Calculated properties

Within HSE, O-site F neighboring O-site F in alpha-Al2O3 (space group R-3c) (charge -1, spin 1/2, about C1 symmetry, nucleus: F with 2 Al at 1.89 to 1.93 Å and 1 F at 2.06 Å, part of the defect, 1.89 Å from the atom with the most spin) (remark: this charge is never the stable one; in a test radical the isotropic part was over 25% off the all-electron value) is found to have an isotropic ¹⁹F hyperfine coupling constant of 72.3 MHz and a ¹⁹F axial hyperfine parameter (A∥ − a_iso)/2 of 47.4 MHz.
N-site F neighboring Ga-site Mn in wurtzite GaN (charge +1, spin 5/2, about Cs symmetry, nucleus: F with 3 Ga at 2.14 to 2.22 Å and 1 Mn at 2.29 Å, part of the defect, 2.29 Å from the atom with the most spin) was studied in PBEsol on HSE06 geometries (remark: in a test radical the isotropic part was over 25% off the all-electron value), where its isotropic ¹⁹F hyperfine coupling constant equals 68.3 MHz and its ¹⁹F axial hyperfine parameter (A∥ − a_iso)/2 equals 8.38 MHz.
Within DD-PBE0 on HSE06 geometries, Sn-site Al neighboring O-site F in rutile SnO2 (space group P4_2/mnm) (charge +1, spin 1/2, about Cs symmetry, nucleus: F with 2 Sn at 2.18 to 2.19 Å and 1 Al at 2.21 Å, part of the defect, 2.98 Å from the atom with the most spin) is found to have an isotropic ¹⁹F hyperfine coupling constant of -6.29 MHz, a ¹⁹F axial hyperfine parameter (A∥ − a_iso)/2 of 1.46 MHz and a Voronoi atomic spin population ρ of -0.001 electrons.